{"formula": "Ni2 Sc5", "sg": "C2/c, monoclinic", "xc": "r²SCAN", "real permittivity ε′ at 633 nm": -1.5, "optical dielectric constant (imaginary part, 633 nm)": 19}
{"formula": "Rh1 Ti1 Zn2", "sg": "Pmmn, orthorhombic", "xc": "r²SCAN", "real permittivity ε′ at 633 nm": -0.46, "optical dielectric constant (imaginary part, 633 nm)": 20}
{"formula": "Er4NiGa12", "sg": "Im-3m", "xc": "r²SCAN", "real permittivity ε′ at 633 nm": -5.3, "optical dielectric constant (imaginary part, 633 nm)": 33}
{"formula": "Ba1 Ge1", "sg": "I41/amd, tetragonal", "xc": "r²SCAN", "real permittivity ε′ at 633 nm": 8.1, "optical dielectric constant (imaginary part, 633 nm)": 13}
{"formula": "Bi2 Th1", "sg": "P4/nmm, tetragonal", "xc": "r2SCAN+rVV10", "real permittivity ε′ at 633 nm": 12, "optical dielectric constant (imaginary part, 633 nm)": 15}
{"formula": "Au1 Cu2 Rh1", "sg": "P4/mmm, tetragonal", "xc": "r²SCAN", "real permittivity ε′ at 633 nm": -9.7, "optical dielectric constant (imaginary part, 633 nm)": 25}
{"formula": "Cu1 Ni2 Ta1", "sg": "I4/mmm, tetragonal", "xc": "r²SCAN", "real permittivity ε′ at 633 nm": 15, "optical dielectric constant (imaginary part, 633 nm)": 32}
{"formula": "Ba6Bi2NF", "sg": "Fm-3m", "xc": "r2SCAN+rVV10", "real permittivity ε′ at 633 nm": 6.5, "optical dielectric constant (imaginary part, 633 nm)": 1.5}
{"formula": "Ba3 Cu2 Pt7", "sg": "R-3m, rhombohedral", "xc": "r²SCAN", "real permittivity ε′ at 633 nm": -2.3, "optical dielectric constant (imaginary part, 633 nm)": 28}
{"formula": "Mg4 Sc1 Y1 Zn2", "sg": "P-4m2, tetragonal", "xc": "r²SCAN", "real permittivity ε′ at 633 nm": -1.6, "optical dielectric constant (imaginary part, 633 nm)": 19}
{"formula": "Sb3 Se2 Te2", "sg": "C2/m, monoclinic", "xc": "r2SCAN+rVV10", "real permittivity ε′ at 633 nm": 0.16, "optical dielectric constant (imaginary part, 633 nm)": 34}
{"formula": "Ga6 Nd1", "sg": "P4/nbm, tetragonal", "xc": "r²SCAN", "real permittivity ε′ at 633 nm": 0.99, "optical dielectric constant (imaginary part, 633 nm)": 37}
{"formula": "Au3 Ba2 Sr1", "sg": "P-3m1, trigonal", "xc": "r²SCAN", "real permittivity ε′ at 633 nm": -3.0, "optical dielectric constant (imaginary part, 633 nm)": 6.7}
{"formula": "Cu1 Se4 Sr1 Te2", "sg": "I-42m, tetragonal", "xc": "r2SCAN+rVV10", "real permittivity ε′ at 633 nm": -1.7, "optical dielectric constant (imaginary part, 633 nm)": 7.1}
{"formula": "La2MgIr2", "sg": "Immm", "xc": "r²SCAN", "real permittivity ε′ at 633 nm": 4.4, "optical dielectric constant (imaginary part, 633 nm)": 16}
{"formula": "Ni2 P1 Ta1", "sg": "Pnma, orthorhombic", "xc": "r²SCAN", "real permittivity ε′ at 633 nm": 8.0, "optical dielectric constant (imaginary part, 633 nm)": 25}
{"formula": "Cr1 Ga2 V5", "sg": "I4/mmm, tetragonal", "xc": "r²SCAN", "real permittivity ε′ at 633 nm": 8.5, "optical dielectric constant (imaginary part, 633 nm)": 33}
{"formula": "Bi1 S2 Zr1", "sg": "R-3m, rhombohedral", "xc": "r²SCAN", "real permittivity ε′ at 633 nm": -0.64, "optical dielectric constant (imaginary part, 633 nm)": 5.6}
{"formula": "Au3 Ga1 Zn4", "sg": "P4/mmm, tetragonal", "xc": "r²SCAN", "real permittivity ε′ at 633 nm": -19, "optical dielectric constant (imaginary part, 633 nm)": 23}
{"formula": "Ga3 La2 Mg1 Zn4", "sg": "P-4m2, tetragonal", "xc": "r²SCAN", "real permittivity ε′ at 633 nm": 1.2, "optical dielectric constant (imaginary part, 633 nm)": 23}
{"formula": "B1 Br2 Cl3 Sc4", "sg": "C2/m, monoclinic", "xc": "r²SCAN", "real permittivity ε′ at 633 nm": 5.2, "optical dielectric constant (imaginary part, 633 nm)": 7.9}
{"formula": "Al9 Rh4 Sc11", "sg": "Cmmm, orthorhombic", "xc": "r²SCAN", "real permittivity ε′ at 633 nm": -1.5, "optical dielectric constant (imaginary part, 633 nm)": 20}
{"formula": "Ca1 Pt1 Y1", "sg": "Pnma, orthorhombic", "xc": "r²SCAN", "real permittivity ε′ at 633 nm": -5.7, "optical dielectric constant (imaginary part, 633 nm)": 13}
{"formula": "Pd2 Pt8 Zn1", "sg": "C2/m, monoclinic", "xc": "r²SCAN", "real permittivity ε′ at 633 nm": -21, "optical dielectric constant (imaginary part, 633 nm)": 25}